Simulation summary

[DFT-r2SCAN] B2 YRh (Pm3̄m) (remark: doubtful): direction-averaged Drude plasma frequency = 4.584 eV
[DFT-PBEsol] C15 LaPt₂ (Fd3̄m): direction-averaged Drude plasma frequency = 3.022 eV, ρ0λ averaged over transport directions = 24.62 10⁻¹⁶ Ω m², VRH Poisson's ratio = 0.309, longitudinal sound speed in the polycrystalline material = 4.157 km/s, polycrystalline shear wave velocity = 2.187 km/s, θD from elastic constants = 271.1 K [experimental value: Debye temperature 236 K]
[DFT-PBEsol] LuAuGe (P6₃mc): direction-averaged Drude plasma frequency = 1.699 eV, ωp (basal plane) = 1.877 eV, free-carrier plasma energy in the c direction = 1.270 eV, ρ0λ averaged over transport directions = 81.63 10⁻¹⁶ Ω m², ab-plane ρ × λ = 69.25 10⁻¹⁶ Ω m², (ρλ)_c = 127.0 10⁻¹⁶ Ω m²
[DFT-PBEsol] PdTe (P6₃/mmc), in the unit cell of ScTe: direction-averaged Drude plasma frequency = 4.599 eV, ωp (basal plane) = 4.133 eV, free-carrier plasma energy in the c direction = 5.413 eV, ρ0λ averaged over transport directions = 14.04 10⁻¹⁶ Ω m², ab-plane ρ × λ = 17.80 10⁻¹⁶ Ω m², (ρλ)_c = 9.868 10⁻¹⁶ Ω m²